We ran scalar-relativistic LDA on a neutral Se atom interacting with a neutral Bi atom in vacuum (lowest state found, referenced to the free atoms) (remark: not checked against measurements) and found that its pair potential V(r) at r = 0.35 Å is 9658.1 eV, its pair potential V(r) at r = 0.4 Å is 6676.3 eV, its pair potential V(r) at r = 0.45 Å is 4709.5 eV, its pair potential V(r) at r = 0.5 Å is 3358.2 eV, its pair potential V(r) at r = 0.6 Å is 1811.1 eV and its pair potential V(r) at r = 0.7 Å is 1054.7 eV.
When C2H5 on N-terminated ε-TaN(10-11) is calculated with RPBE//rev-vdW-DF2 (remark: the same calculation in rev-vdW-DF2 missed its lab check), the formation energy relative to CH4(g) and H2(g) is 1.04 eV.
We ran r2SCAN on La on Si's site in 4H-SiC (P63mc) (on the 2a site with 4 C neighbours at a mean 1.88 Å) (remark: this charge state isn't settled) and found that its net atomic charge of La from Bader analysis, defect charge state +1 is 1.67 e.
We ran r2SCAN ΔSCF on r2SCAN+rVV10 geometries on an N atom (in a molecule with no bond to the surface; bonded to 2 H and N; accepting an H bond from O; one of 2 alike) of intact adsorbed N2H4 on α-cristobalite SiO2(101) with 4.9 single silanols per nm² (coverage 0.61 per nm²) (remark: not checked against measurements) and found that its ΔBE(N 1s) vs. N bonded to 2 H and N in N2H4(g) is 0.78 eV, its initial-state contribution to the N 1s core-level shift relative to N bonded to 2 H and N in gas-phase N2H4 is 1.79 eV and its relaxation contribution to the N 1s chemical shift, referenced to nitrogen bonded to 2 H and one N in the free N2H4 molecule is -1.01 eV.
When an O vacancy near the interface of amorphous HfO2 on amorphous In2O3 (5.5 Å into the amorphous HfO2 from interface 2, at a site bonded to 4 Hf) is calculated with HSE06 (remark: one site in one model), the integrated spin density in charge state +2 is 0.00 μ_B and the minimum hafnium–hafnium separation across the vacancy in the +2 charge state is 3.67 Å.
We ran r2SCAN on an additional Ga atom in phosphosilicate glass (PSG) containing one P atom for every eight Si atoms (EF = E_CBM − Eg/2) (remark: not checked against measurements; the glass is a bond-switching model) and found that its preferred charge state is 1 e.
We ran ωB97M-V/SMD//B3LYP-D4 on the Si-O hydrolysis step in acidic wet etching of SiO2 (modeled by the Si(OH)F2-OSi(OH)3 cluster) with aqueous H3O⁺ (3 added explicit waters, c(etchant) = 1 mol/L, along the associative path) (remark: this method missed its lab check; probably too high, as the hydronium must stay beside the bond) and found that its ΔEel(separated reactants → reactant complex) is -50.8 kJ mol⁻¹, its electronic energy of the first transition state (Si-O bond formation) relative to the separated reactants is -25.1 kJ mol⁻¹, its electronic energy of adduct IM1 with respect to the separated reactants is -39.7 kJ mol⁻¹, its electronic energy change from the isolated reactants to transition state 2 (hydrogen transfer) is 9.0 kJ mol⁻¹, its ΔEel(separated reactants → adduct IM2) is 5.3 kJ mol⁻¹ and its TS3 electronic energy (H transfer, vs. free reactants) is 13.1 kJ mol⁻¹.
We ran optB88-vdW//rev-vdW-DF2 on F loss from SiCl2F* to give SiCl2* and F* on the Si-terminated (10-11) facet of hexagonal-phase MoSi2 (remark: not checked against measurements) and found that its reaction energy E_rxn, non-interacting separate adsorbates is -0.27 eV.
We ran r2SCAN+rVV10 on a surface O atom (bonded to C of the adsorbate; 1.9 Å above the adsorbate-free surface's top heavy atom) beside reacted CF (split into CO (with O from the slab, on Ir) and F (on Ir)) on Ir(111) surface with a 1/4 ML (2×2) oxygen overlayer in fcc hollow sites (coverage 0.98 × 10¹⁴ cm⁻²) (remark: other products may be lower) and found that its bond length between surface O and adsorbate C is 1.14 Å.
We ran rev-vdW-DF2 on SiCl3N(CH3)2 adsorbed on Si-terminated NiSi2(111) (remark: this method missed its lab check) and found that its adsorption energy ΔE_ads (exothermic negative) is -0.61 eV and its formation energy referenced to gas-phase CH4, NH3, SiH4, HCl and H2 is -1.70 eV.
When an O atom (bonded to 2 In, 1 Ga and 1 Zn at 1.84 to 2.33 Å) in amorphous 2:1:2 indium-gallium-zinc oxide (defect-free, melt-quenched sample 2) is calculated with r2SCAN with semicore states (remark: such values missed their lab check; a learned potential made the glass; the sign means little, as η is near 1), the ¹⁷O quadrupole coupling constant (C_Q) is 3.58 MHz.
When an inhibitor layer of chlorotrimethylsilane (bound by SiMe3Cl + H* → SiC3H9* + HCl) on amorphous Al2O3 with 7.2×10¹⁴ OH/cm² (lateral cell area: 1.11 nm²) is calculated with rev-vdW-DF2//r2SCAN+rVV10 (remark: r2SCAN+rVV10 missed its lab check on layers' densities and losses; one patch of a glass that a learned potential made; the slab has a lower form), the saturation coverage, until sites run out or further molecules gain over 0.5 eV less than the first is 2.7 molecules per nm².
We ran PBEsol on the band of the antisymmetric Si-N stretch of NH bonded to two Si (one mode per cell) on (0001) face of beta-Si3N4 carrying 6.0 OH sites and 6.0 NH sites per nm² (lateral cell size 1.5 nm²) (remark: not checked against measurements; less sure, as it couples to atoms that were held) and found that its infrared intensity per cell for polarization perpendicular to the surface is 13 km/mol.
We ran transition-state theory with Eckart tunneling on ωB97M-V//ωB97X-D3(BJ) on the gas-phase abstraction Ru(CH2CHCHCH2)(PhEt) + Cl → Ru(cyclo[C(CH2CH2)CHCHCHCHCH])(CH2CHCHCH2) + HCl (PhEt: ethylbenzene) (remark: not checked against measurements; the pair may be trapped as a complex) and found that its base-10 logarithm of the limiting high-pressure rate constant k∞ in cm³ molecule⁻¹ s⁻¹ at 100 °C is -11.1, its base-10 logarithm of the limiting high-pressure rate constant k∞ in cm³ molecule⁻¹ s⁻¹ at 200 °C is -11.4, its base-10 logarithm of the limiting high-pressure rate constant k∞ in cm³ molecule⁻¹ s⁻¹ at 300 °C is -11.5 and its base-10 logarithm of the limiting high-pressure rate constant k∞ in cm³ molecule⁻¹ s⁻¹ at 400 °C is -11.6.
We ran r2SCAN+rVV10 on a (001) slab of Hf0.5Zr0.5O2 in the monoclinic P21/c phase between shorted Ru(0001) capacitor plates (8 cation planes thick, ordered alloy, clamped to the polar phase's lattice, twofold axis a along the polar phase's long axis, hcp Ru strained to fit the film, abrupt single-domain model, at the wider of its two interfaces) (remark: not checked against measurements; the electrode is strained by up to 5.9%) and found that its Zr(film)–Ru(electrode) contacts per unit interface area is 11.4 per nm², its minimum d(Zr–Ru) across the interface (film Zr, electrode Ru) is 3.02 Å and its average Zr(film)–Ru(electrode) contact distance is 3.37 Å.
When a vacancy on an O site in a stack of m-HfO2(010) with W(110) electrodes on both sides (site in the monoclinic-phase HfO2 film with 3 Hf bonds, 8.8 Å from the electrode's outermost plane at interface 2, 9.4×10¹³ cm⁻²) is calculated with r2SCAN (remark: one site in one model; another charge is nearly as low), the q at EF of the electrode is 1 e, the Bader electron transfer from the defect to the electrode is 0.25 and the shortest cross-vacancy Hf-Hf distance is 3.42 Å.
When an Al atom (bonded to 4 O at 1.76 to 1.91 Å and 1 F at 2.02 Å; bonded to the added F; 2.0 Å into the amorphous Al2O3 from the interface) at an O vacancy with added F (charge +1; 0.3 Å into the amorphous Al2O3 from the interface) in a stack of bilayer of a-Al2O3 on top of a-SiO2 is calculated with r2SCAN ΔSCF on HSE06 geometries (remark: atoms' shifts narrowly missed their lab check; one small model of the interface; includes a wider rearrangement of the stack; the frozen core made Al's shifts 12% off in test molecules), the ΔBE (Al 2p, same atom, with defect minus without) is 1.68 eV.
We ran r2SCAN on iron-doped HfO2, monoclinic P21/c polymorph, 18.8% cation-site substitution, 4.69% of O sites vacant as compensation (zero stress, one Hf26Fe6O61 special quasirandom structure (SQS)) (remark: not checked against measurements) and found that its pseudocubic lattice parameter, shortest axis is 5.111 Å, its intermediate axis length of the pseudocubic unit cell is 5.122 Å and its longest pseudocubic axis is 5.282 Å.
When a C atom (bonded to H, O and C, and to 2 Mo of the surface) of intact adsorbed MeCHO on Mo(110), with half a layer of O in threefold hollows (2×1) (coverage 0.89 per nm²) is calculated with r2SCAN+rVV10, the bond length d(C-H) is 1.10 Å, the bond length d(C-O) is 1.40 Å, the bond length d(C-C) is 1.51 Å, the distance from C to the nearest surface Mo atom is 2.36 Å, the max. C-Mo bond length (adsorbate-substrate) is 2.69 Å and the z coordinate relative to the highest non-hydrogen atom of the slab without adsorbate is 0.9 Å.
When the reaction P=O + NH3 → P(NH2)-OH of one molecule with one P=O bond in BPSG dielectric containing three boron and two phosphorus atoms per 14 silicon atoms (represented by Si28B6P4O75) (at one representative 1.45 Å bond, attacked P with P–O bond lengths of 1.45, 1.56, 1.56 and 1.58 Å, double-bonded O bound to 1 P) is calculated with PBE0-D3(BJ) on r2SCAN+rVV10 geometries (remark: the same calculation in r2SCAN+rVV10 missed its lab check on reaction energies; the glass is a bond-switching model), the reaction energy ΔE referenced to the isolated molecule and the bare glass, negative if favorable is 0.70 eV.
When adsorbed SiOC(CH3)(CHC(CH3)(O)) on NiSi(111) with Ni/Si termination is calculated with rev-vdW-DF2 (remark: this method missed its lab check; the surface itself rearranges), the formation energy ΔEf with respect to gaseous CH4, H2O, SiH4 and H2 is 3.00 eV.
We ran CCSD(T)//ωB97X-D3(BJ) on the bimolecular gas-phase insertion step SiH2 + Al(CH3)3 → Al(SiH2CH3)(CH3)2 and found that its ΔH of reaction at 298 K is -216.0 kJ mol⁻¹.
When a Si dangling bond (backed by two Ge and one O) with added OH near the interface of HfO2/SiO2 on Si0.75Ge0.25(001) strained to Si (0.4 Å into the Si0.75Ge0.25 from interface 4, the lower (001) face of Si0.75Ge0.25 against SiO2) is calculated with HSE06 (remark: one site in one model), the integrated spin density in charge state 0 is 0.00 μ_B.
When the gas-phase reaction CH3CH(CH3)NCHCH3 → CH3CHCH3 + CH3CHN is calculated with a collision-limit estimate on ωB97M(2)//PBE0-D3(BJ) with Lindemann falloff (remark: not checked against measurements), the log10 of the upper limit to the rate constant in s⁻¹ at 300 °C in 100 Pa of N2 is -8.8.
We ran RPBE//r2SCAN+rVV10 on the etch reaction HfF4(s) + H2(g) → HfHF3(g) + HF(g) of HfF4 bulk phase (C2/c) (remark: only r2SCAN+rVV10 has a lab check's verdict) and found that its energy of the overall reaction per atom removed is 2.47 eV.
When the aqueous cleavage of the Si-N bond of SiF3-NHSiH3 (a cluster model of silicon nitride) by acetic acid (3 further explicit waters, etchant at 1 mol/L, associative path) is calculated with LC-ωPBE-D3(BJ)/SMD//B3LYP-D4 (remark: this method missed its lab check; no saddle was found, so a constrained structure stands in for it; in ωB97M-V/SMD it lies below a neighboring minimum, so is no barrier from that side), the free energy of the Si–O bond-forming transition state TS1 relative to the isolated reactants at 25 °C is 19.9 kJ mol⁻¹.
We ran RPBE-D3//r2SCAN+rVV10 on MeOH adsorbed on bare GaN(10-10) (coverage 1.01 per nm², intact) (remark: not checked against measurements; at best metastable, as a reacted form is lower in r2SCAN+rVV10) and found that its adsorbate binding energy Eb (more negative = stronger binding) is -0.95 eV.
We ran r2SCAN-D4//ωB97X-D3(BJ) on the gas-phase dissociative ionization e⁻ + Rh(acac)3 → Rh(acac)2 + acac⁺ (rearranged) + 2 e⁻ (acac: acetylacetonato) (remark: not checked against measurements) and found that its minimum energy thermochemically required for the reaction at 0 K is 11.65 eV.
We ran optB86b-vdW on a 5-layer stack of BN in Ab Ca Bc Ca Ab stacking (sites lettered from the bottom, anions in capitals) (remark: not checked against measurements) and found that its site-averaged electrostatic potential difference φ_2 − φ_1 (layers indexed bottom to top) is -117.9 mV, its site-averaged electrostatic potential difference φ_3 − φ_2 (layers indexed bottom to top) is -139.4 mV, its site-averaged electrostatic potential difference φ_4 − φ_3 (layers indexed bottom to top) is 139.4 mV and its site-averaged electrostatic potential difference φ_5 − φ_4 (layers indexed bottom to top) is 117.9 mV.
We ran DD-RSH-CAM on As(Si) in disilicon dinitride oxide (Cmc2_1) and found that its d_min(As–N), q = -4 is 1.94 Å and its off-center displacement of As (charge state -4) is 1.33 Å.
When a neutral Li atom interacting with a neutral Na atom in vacuum (lowest state found, referenced to the free atoms) is calculated with scalar-relativistic Hartree-Fock (remark: not checked against measurements), the pair potential V(r) at r = 0.25 Å is 534.1 eV, the pair potential V(r) at r = 0.3 Å is 368.5 eV, the pair potential V(r) at r = 0.35 Å is 270.7 eV, the pair potential V(r) at r = 0.4 Å is 209.7 eV, the pair potential V(r) at r = 0.45 Å is 167.4 eV and the pair potential V(r) at r = 0.5 Å is 132.8 eV.
When the aqueous species Zr(OH)5(H2O)⁻ (singlet state, distorted octahedral geometry) is calculated with ωB97M-V/SMD//B3LYP-D4 with no outer waters, the E_HOMO is -10.049 eV, the orbital energy of the possibly diffuse LUMO is 0.699 eV, the solvation energy from a continuum solvent model is -370.1 kJ mol⁻¹ and the dipole moment relative to the centre of mass is 8.71 D.